DFT results

the study of a defect (r²SCAN, against HSE06's band edges) run on BeMgP4Si2 (I-4), P-site Sn (Sn(P)) finished: defect formation energy E_f (E_F at midgap, most favorable chemical potentials) = 2.01 eV, defect formation energy at mid-gap on the lowest-energy site under the most favorable growth conditions = 2.01 eV
r²SCAN+rVV10 run on Hf3N8Y5 (R-3m) finished: shear modulus G = 158 GPa, tensile modulus = 381 GPa
r²SCAN run on Ga20O48Sc11W (F222) (remark: the magnetic order is undecided) finished: total magnetic moment per atom = 0.01 Bohr magnetons per atom
r²SCAN+rVV10 run on Ga3AlO6 (P-1) finished: formation energy per atom = -2.45 eV per atom
the study of adsorption in HSE06 (starting from r²SCAN's structures) run on SrNi4O8 (R-3m), (0001) surface, slab: large finished: energy of adsorption of H2O from the Heyd–Scuseria–Ernzerhof (HSE06) functional = -1.33 eV
r²SCAN0 run on FeHf14O32Zr (P1) (remark: the magnetic order is undecided) finished: highest magnetic moment on any atom = 3.56 μB, J_s = 0.09 T
r²SCAN run on Pd3Pt2 (I4/mmm) finished: ρ_calc = 15.61 g cm⁻³, formation energy ΔE_cp relative to the most competing phases = 10 meV/atom, energy of cohesion = 4.74 eV per atom, DOS at the Fermi level = 1.47 per eV per atom
r²SCAN run on Cu32N (Pm-3m), treated as non-magnetic finished: ρ_calc = 9.05 g cm⁻³, energy of cohesion = 3.86 eV per atom, DOS at the Fermi level = 0.295 per eV per atom
r²SCAN run on Ge2TaZr2 (P4/mbm), (221)-oriented surface finished: work function = 3.97 eV
RPBE run on Fe2Co2Ge (R-3m), (01-15) surface finished: RPBE-calculated oxygen adsorption energy ΔE_O* = -0.345 eV
an optimally tuned hybrid (PBE-based) run on Sr2CaMoO6 (P21/c) finished: tuned fraction of short-range exact exchange = 21.1 %, second central moment of the Wannier function used in the tuning procedure = 1.30 Å²
HSE06 with spin-orbit coupling where it matters, at 300 K run on AgLuSe2 (P212121) finished: density of states effective mass of holes calculated with the HSE06 hybrid functional = 0.58 m_0
r²SCAN run on ordered Mg0.5Cd0.5Se (I-42d) finished: r2SCAN-calculated ε_inf = 5.15
r²SCAN+rVV10 run on ordered Mg0.25Zn0.75O (I-42m) finished: average volume per atom = 11.7 Å³/atom
r²SCAN run on CoFe6Ge (I4/mmm) finished: average volume per atom = 12.0 Å³/atom
HSE06 run on Au3O6Pb (R-3) (remark: without spin-orbit coupling) finished: calculated E_gap = 0.00 eV
r²SCAN run on Pt3Zr (P63/mmc) finished: total magnetic moment per atom = 0.00 Bohr magnetons per atom
r²SCAN run on PbPtTe (P213) finished: formation energy of the most stable exchange antisite pair = 0.14 eV
the study of a defect (r²SCAN, against HSE06's band edges) run on O9V2Zn4 (P21), vanadium-site Rh (Rh(V)) finished: defect formation energy E_f (E_F at midgap, most favorable chemical potentials) = 2.25 eV
r²SCAN run on BPSi2 (I212121), (010)-oriented surface finished: specific surface energy = 1.52 J m-2
r²SCAN+rVV10 run on LaSb3Se6 (P21/m) finished: bulk elastic modulus = 31 GPa
HSE06+D3 run on AsIn3Se6 (Cm) finished: calculated smallest direct band-gap energy E_g,dir = 1.23 eV, calculated E_g (with SOC) = 0.70 eV, ρ_calc = 6.27 g cm⁻³, formation energy ΔE_cp relative to the most competing phases = -6 meV/atom
r²SCAN run on Ni2P3V4 (Amm2) finished: shear modulus G = 110 GPa, tensile modulus = 277 GPa
HSEsol run on AuPb7Sn8Te16 (Cm), treated as non-magnetic finished: formation energy per atom = -0.31 eV per atom